Calculated properties

According to HSE06 + transition-state theory with a kT/h prefactor, a dangling bond of Si3≡C• type near the SiO2 interface with both polar faces of 4H-SiC (model 3) (0.8 Å into the 4H-SiC from interface 2, the C face, (000-1), of 4H-SiC against SiO2, total charge +1, reaction: C-H + H on an anion → bare C + H2) (remark: one path at one site in one model; an end point may not be fully relaxed; this method missed its lab check) has a log10 of the ZPE-corrected forward rate constant in s⁻¹ at 125 °C of -15.6 and a log10 of the ZPE-corrected forward rate constant in s⁻¹ at 400 °C of -3.7. At the ωB97M-V/SMD//B3LYP-D4 level, the second intermediate in the aqueous cleavage of the B-O bond of B(OH)2-OSi(OH)3 (a cluster model of borosilicate glass) by HF (6 further explicit waters, etchant at 1 mol/L, associative path; at this point: adduct) shows a WBI of the B–O bond to the leaving group of 0.54, a central B atomic charge (IAO) of 0.95 e, an IAO-derived partial atomic charge on the O being displaced of -0.80 e and a WBI(B–F, new bond) of 0.72. At the HSE06 on r2SCAN geometries level, an H atom (neighbours Ga at 1.65 Å (which has 3 O), In at 1.93 Å (4 O); nearest O at 2.46 and 2.48 Å) at an O vacancy with one H 3.7 Å away (charge -1; as H on metal; the missing O was bonded to 2 In and 1 Ga; the metals nearest to the vacant site are In at 2.0 Å, In at 2.0 Å, In at 3.4 Å, In at 3.4 Å and In at 3.5 Å) in amorphous In-Ga mixed oxide with a molar In-to-Ga ratio of 3:1 (remark: such values missed their lab check, which had only other elements; a learned potential made the glass; metals trap two of the electrons, and in HSE06 such forms are almost never as stable as charge +1) shows a C_Q(²H) of 0.082 MHz and a quadrupolar asymmetry of 0.13. According to rev-vdW-DF2, Ni(CO)4 adsorbed on Ni-terminated δ-Ni2Si(100) (axes b < a < c) precovered with 2.9 N(CH3)2 per nm² (1.05 nm² cell) (remark: the layer rearranges into a higher form than its reference, and a lower one may exist; an adsorbed state may be short-lived; it may split as it lands) has a minimum Ni-Ni bond length between adsorbate and surface of 2.44 Å, a closest Ni(ads)–Si(surf) contact of 2.85 Å, a closest C(ads)–Ni(surf) contact of 1.81 Å, a closest O(ads)–Ni(surf) contact of 2.19 Å, a length of the longest Ni-C bond within the adsorbed species of 2.01 Å and a length of the longest C-O bond within the adsorbed species of 1.20 Å. According to optB88-vdW//rev-vdW-DF2, HI* on Si-terminated RhSi(011) (MnP prototype, b < a < c) at a preadsorbed I coverage of 8.8 nm⁻² (slab area 1.58 × 10⁻¹⁴ cm² per cell) (remark: the same calculation in rev-vdW-DF2 missed its lab check on clean surfaces; an adsorbed state may be short-lived; it binds differently on the clean surface) has a change in adsorbate binding energy from the clean surface (positive = weakened, negative = strengthened) of 0.11 eV. According to rev-vdW-DF2, the band of the rock of CH3 bonded to C (mixed with the wag of CH2 bonded to C and Zn; the 2nd highest in wavenumber of 3 such; one mode per cell) at the reacting site before the step ZnEt* → Zn* + Et* (earlier: ZnEt2 dissociates at its bond to Et) on bare Ir(111) (1.0 nm² cell) (remark: not checked against measurements) has an I_IR per cell (E ⊥ surface) of 50 km/mol. At the PBEsol ΔSCF on r2SCAN+rVV10 geometries level, a surface O atom (bonded to 3 Zn; 2.8 Å below the adsorbate-free surface's top heavy atom; one of 2 alike) beside reacted SiHCl3 (split into Cl2HSi (on O) and Cl (on Zn)) on fluorinated wurtzite ZnO(10-10), with 11.9 F per nm² (coverage 0.75 per nm²) (remark: its lab check passed, but had no case like this; the surface is metastable, as it has a lower form; other products may be lower) shows an O 1s BE (vs. E_vac of the adsorbate-free surface, one-point calibration to experiment) of 536.33 eV and an O 1s binding energy shift relative to the substrate peak of -0.87 eV. According to r2SCAN+rVV10, the band of the Mg-O stretch of OH2 bonded to Mg (one mode per cell) at the reacting site before the step Mg-O-H* + HfCl4 → Mg-O-HfCl3* + HCl (earlier: MgCp2 binds at O-H and loses Cp as CpH, then H2O replaces the grafted group's Cp with OH, releasing CpH) on hydroxylated (101) face of α-cristobalite SiO2 with 4.9 OH nm⁻² present as single silanols (computational cell 1.6 nm² in area) (remark: not checked against measurements; other bonds also changed, which the equation doesn't show; less sure, as it couples to atoms that were held) has an I_IR per cell (E ⊥ surface) of 29 km/mol. According to DFT (r2SCAN), nitrogen vacancy near the Si3N4/GaN(1-100) interface (interface 2, depth 5.2 Å into a-Si3N4, 3 silicon neighbors) (remark: one site in one model; its rebonding leaves an atom further out short of a bond; the same calculation in HSE06 missed its lab check) has a Hubbard U of the defect level, U_eff, with q = +2 as the middle charge state of -0.52 eV and a Hubbard U of the defect level, U_eff, with q = +1 as the middle charge state of 1.77 eV. At the r2SCAN on r2SCAN+rVV10 geometries level, an Al atom (in C2H6Al; bonded to 2 C, and to 2 O of the surface) of the adsorbed product of the step O-H* + AlMe3 → O-AlMe2* + CH4 on OH/H-terminated Ge(100)-(2×1) (one of each per dimer, all OH on the same side of the dimer row) (θ = 0.78 nm⁻²) (remark: the product may have lower forms) shows a Bader atomic charge q(Al) in the electronic ground state of 2.37 e, an Al Bader charge (core-hole state, incl. hole charge) of 2.58 e and a gain in QTAIM electron population of the adsorbate due to the core hole (exaggerates the charge transfer) of 0.27. At the DD-PBE0 level, O-site F in amorphous Ga-Zn mixed oxide ([Ga]:[Zn] = 1:2) (remark: a learned potential made the glass; not checked against measurements; a lower hop is often missed; one hop doesn't show how mobile it is; the sites that gave a value needn't be typical) shows a site-to-site σ of the lowest single-hop barrier, F moving in charge state +1 of 0.43 eV. According to PBEsol (partly with r2SCAN force constants) + T-matrix and Boltzmann transport, interstitial aluminum in α-gallia (+3 charge state, 1 × 10²⁰ defects per cm³, excluding scattering by free carriers, isotropic average) (remark: the same calculation in r2SCAN missed its lab check on dopants that give free carriers; the defect's scattering is probably a little low) has a k_L (T = 200 K) of 16.8 W/m-K, a k_L (T = 400 K) of 8.75 W/m-K and a k_L (T = 600 K) of 6.13 W/m-K.